First-principles data

| Compound | Symmetry | Theory | Average distance between Nb and its 5 nearest neighbours [Å] |
|---|---|---|---|
| NbVO5 | Pmn21 | r2SCAN+D3(BJ) | 1.952 |